wurtzite GaN (P6_3mc), vacancy–F complex (V_Ga–F_i), spin state with total moment 2 μB for defect charge 0 and 1 μB for defect charge -1 by DD-r²SCAN (remark: the same atoms are lower as another defect; the spin is unsure; the carrier changes its orbital on the way; such barriers missed their lab check, and real ones can be far lower) -> Marcus barrier for conduction-band electron capture by the 0 charge state 0.55 eV, Marcus barrier height for hole trapping at the defect with charge -1 0.62 eV
sapphire (Al2O3), Ni at an interstitial site (Ni_i), spin state with total moment 2 μB for defect charge +2 and 1 μB for defect charge +1 by HSE06 (remark: such barriers missed their lab check, and real ones can be far lower) -> Marcus barrier for conduction-band electron capture by the +2 charge state 0.72 eV, classical hole-capture energy barrier from the crossing of the configuration-coordinate curves, initial charge +1 1.58 eV, Marcus barrier height for hole trapping at the defect with charge +1 1.43 eV
wurtzite ZnO, substitutional P impurity at the O site (PO), spin state with total moment 1 μB for defect charge +6 and 0 μB for defect charge +5 by HISS (remark: it has rearranged away from the named sites; the same atoms are lower as another defect; an unsure charge correction; such barriers missed their lab check, and real ones can be far lower) -> Marcus barrier for conduction-band electron capture by the +6 charge state 0.55 eV, classical hole-capture energy barrier from the crossing of the configuration-coordinate curves, initial charge +5 0.08 eV, Marcus barrier height for hole trapping at the defect with charge +5 0.06 eV
anatase TiO2 (I41/amd), Fe on Ti's site, net spin 4 μB at charge +2 and 3 μB at charge +1 by HSE06 (remark: the same atoms are lower as another defect; the spin is unsure; the carrier changes its orbital on the way; such barriers missed their lab check, and real ones can be far lower) -> Marcus barrier for conduction-band electron capture by the +2 charge state 0.78 eV
HfO2 (Pca2_1), substitutional N impurity at the O site (NO), O site in a shell of 4 Hf, mean radius 2.18 Å, charge states +5 and +4 with net moments of 0 μB and 1 μB respectively, the +4 state being metastable by HISS (remark: it has rearranged away from the named sites; one charge is never the lowest (negative U); an unsure charge correction; a lower structure may be missing; such barriers missed their lab check, and real ones can be far lower) -> Marcus barrier for conduction-band electron capture by the +5 charge state 0.14 eV, classical hole-capture energy barrier from the crossing of the configuration-coordinate curves, initial charge +4 2.23 eV, Marcus barrier height for hole trapping at the defect with charge +4 1.42 eV
monoclinic Ga2O3, substitutional Re impurity at the Ga site (ReGa), Ga sublattice position coordinated by 6 O atoms, mean separation 2.00 Å, total spin magnetization 1 μB (charge state +3), 2 μB (charge state +2) by HISS (remark: the carrier changes its orbital on the way; such barriers missed their lab check, and real ones can be far lower) -> Marcus barrier for conduction-band electron capture by the +3 charge state 1.83 eV
4H-SiC, O–H complex (O_C–H_i), quasi-cubic (k) C site, total magnetic moment 1 μB for q = 0 and 0 μB for q = -1, metastable configuration for q = 0 by HISS (remark: one vibration describes it poorly; from an extrapolated curve; such barriers missed their lab check, and real ones can be far lower) -> Marcus barrier for conduction-band electron capture by the 0 charge state 0.27 eV, Marcus barrier height for hole trapping at the defect with charge -1 0.57 eV
β-Si3N4 (P6_3/m), Hf–Mg complex (HfSi–MgSi), spin state with total moment 1 μB for defect charge -1 and 0 μB for defect charge -2 by DD-r²SCAN (remark: such barriers missed their lab check, and real ones can be far lower) -> Marcus barrier height for hole trapping at the defect with charge -2 0.42 eV
diamond cubic Si (Fd-3m), Au on Si's site next to Bi on Si's site, net spin 3 μB at charge +1 and 2 μB at charge 0, in a metastable form at charge 0 by DD-r²SCAN (remark: the spin is unsure; such barriers missed their lab check, and real ones can be far lower) -> Marcus barrier for conduction-band electron capture by the +1 charge state 1.90 eV, classical hole-capture energy barrier from the crossing of the configuration-coordinate curves, initial charge 0 0.07 eV, Marcus barrier height for hole trapping at the defect with charge 0 0.06 eV
wurtzite AlN, substitutional Hf impurity at the Al site (HfAl), spin state with total moment 0 μB for defect charge +1 and 1 μB for defect charge 0 by HSE06 (remark: the carrier changes its orbital on the way; such barriers missed their lab check, and real ones can be far lower) -> Marcus barrier for conduction-band electron capture by the +1 charge state 0.02 eV
ordered Hf0.5Zr0.5O2 (Pc), missing Hf atom (VHf), net spin moment: 0 μB for charge -2, 1 μB for charge -3, metastable defect configuration for charge -3 by HISS (remark: a lower electronic state was found; one charge is never the lowest (negative U); one vibration describes it poorly; the host also self-traps holes; from an extrapolated curve; such barriers missed their lab check, and real ones can be far lower) -> Marcus barrier height for hole trapping at the defect with charge -3 0.16 eV
bixbyite In2O3 (Ia-3), substitutional Ir impurity at the In site (IrIn), In sublattice position coordinated by 6 O atoms, mean separation 2.18 Å, total spin magnetization 2 μB (charge state +2), 1 μB (charge state +1) by DD-r²SCAN (remark: the host also self-traps holes; such barriers missed their lab check, and real ones can be far lower) -> Marcus barrier height for hole trapping at the defect with charge +1 0.18 eV
sinoite (Si2N2O), N antisite on the O site (NO), spin state with total moment 1 μB for defect charge 0 and 0 μB for defect charge -1 by HSE06 (remark: such barriers missed their lab check, and real ones can be far lower) -> Marcus barrier height for hole trapping at the defect with charge -1 0.24 eV
wurtzite BeO (P6_3mc), missing O atom (VO), spin state with total moment 1 μB for defect charge +1 and 0 μB for defect charge 0 by HISS (remark: such barriers missed their lab check, and real ones can be far lower) -> Marcus barrier for conduction-band electron capture by the +1 charge state 2.15 eV, classical hole-capture energy barrier from the crossing of the configuration-coordinate curves, initial charge 0 1.08 eV, Marcus barrier height for hole trapping at the defect with charge 0 1.11 eV
zinc-blende GaP, substitutional Ta impurity at the Ga site (TaGa), spin state with total moment 2 μB for defect charge 0 and 1 μB for defect charge -1 by DD-r²SCAN (remark: the spin is unsure; such barriers missed their lab check, and real ones can be far lower) -> Marcus barrier for conduction-band electron capture by the 0 charge state 0.01 eV
InGaZnO4 (P2/m), Si on Ga's site next to Zn on Ga's site, with its cations ordered, net spin 1 μB at charge +1 and 0 μB at charge 0 by r2SCAN (remark: one charge would lose its carrier to a band; from an extrapolated curve; such barriers missed their lab check, and real ones can be far lower) -> Marcus barrier for conduction-band electron capture by the +1 charge state 1.46 eV, classical hole-capture energy barrier from the crossing of the configuration-coordinate curves, initial charge 0 0.13 eV, Marcus barrier height for hole trapping at the defect with charge 0 0.13 eV
zinc-blende CdTe (F-43m), Ag on Cd's site, net spin 1 μB at charge 0 and 0 μB at charge -1 by r2SCAN (remark: depends on the cell's size; such barriers missed their lab check, and real ones can be far lower) -> Marcus barrier height for hole trapping at the defect with charge -1 0.03 eV
hexagonal La2O3, substitutional C impurity at the O site (CO), net spin moment: 0 μB for charge +4, 1 μB for charge +3, metastable defect configuration for charge +4 by HISS (remark: one charge is never the lowest (negative U); such barriers missed their lab check, and real ones can be far lower) -> Marcus barrier for conduction-band electron capture by the +4 charge state 0.30 eV
α-quartz SiO2, N–F complex (N_O–F_i), spin state with total moment 1 μB for defect charge -1 and 0 μB for defect charge -2 by DD-r²SCAN (remark: it has rearranged away from the named sites; the pair isn't bound at some charges; other motions may carry the capture; one vibration describes it poorly; such barriers missed their lab check, and real ones can be far lower) -> Marcus barrier height for hole trapping at the defect with charge -2 2.45 eV
rhombohedral LaAlO3 (R-3c), substitutional Cu impurity at the Al site (CuAl), spin state with total moment 2 μB for defect charge 0 and 1 μB for defect charge -1 by HSE06 (remark: such barriers missed their lab check, and real ones can be far lower) -> Marcus barrier for conduction-band electron capture by the 0 charge state 1.47 eV, classical hole-capture energy barrier from the crossing of the configuration-coordinate curves, initial charge -1 0.24 eV, Marcus barrier height for hole trapping at the defect with charge -1 0.18 eV
monoclinic ZrO2, substitutional As impurity at the O site (AsO), O sublattice position coordinated by 3 Zr atoms, mean separation 2.09 Å, total spin magnetization 0 μB (charge state +7), 1 μB (charge state +6) by HSE06 (remark: it has rearranged away from the named sites; one charge is never the lowest (negative U); an unsure charge correction; the carrier changes its orbital on the way; one vibration describes it poorly; such barriers missed their lab check, and real ones can be far lower) -> Marcus barrier for conduction-band electron capture by the +7 charge state 0.06 eV
tungstenite (WS2) (P6_3/mmc), missing S atom (VS), spin state with total moment 0 μB for defect charge 0 and 1 μB for defect charge -1 by HSE06 (remark: such barriers missed their lab check, and real ones can be far lower) -> Marcus barrier for conduction-band electron capture by the 0 charge state 0.28 eV, Marcus barrier height for hole trapping at the defect with charge -1 2.28 eV
ZB GaAs, vacancy–H complex (V_As–H_i), net spin moment of 0 μB for the 0 charge state and 1 μB for the -1, metastable (not ground-state) structure at 0 and -1 by HISS (remark: one charge is never the lowest (negative U); other motions may carry the capture; from an extrapolated curve; such barriers missed their lab check, and real ones can be far lower) -> Marcus barrier height for hole trapping at the defect with charge -1 0.47 eV